DFT results

Zn₄Te₃O (space group P4̄3m) by PET-OMAD-S (machine-learned potential) -> V/N 23 A^3/atom